DFT results

compound & symmetry & system & method & lowest zone-center optical phonon frequency (negative if imaginary) [cm^-1] \\
\hline
ZnCdGaAl$_3$O$_8$ & R3m & (0001) biaxial strain, ε$_∥$ = +1.5%, ε$_⊥$ = 0 & MACE-MPA-0 (machine-learned potential) & 140.7 \\
tetragonal tungsten disilicide & - & -2.4% [110] uniaxial strain & GGA-PBEsol & 253.3 \\
Ag$_2$InSn & Cmmm & - & GGA-PBE & 26.54 \\
InGaTe$_2$ & I4/mcm & +0.8% [001] uniaxial strain & GGA-PBEsol & -43.37 \\
wurtzite CuI & P63mc & +3% uniaxial strain along [0001] & GGA-PBE & 43.35 \\
YScInN3 & P3m1 & - & PET-OMat-S (machine-learned potential) & 99.20 \\
Ga$_2$Al$_3$P$_3$As$_2$ & R3m & - & GFN1-xTB (tight binding) & 38.97 \\
In$_2$PAs & R3m & - & GGA-PBE & 47.46 \\